When a Fe(Si) center in 3C-SiC (#216) (net charge: -1, number of unpaired electrons: 5) is calculated with HSE06 (partly with r2SCAN force constants) + T-matrix (remark: not checked against measurements; the defect's scattering is probably a little low; a weak resonance can come from the cell's size; leaves out scattering by the defect's spin or reorientation), the resonant frequency of phonon–defect scattering is 6.2 THz.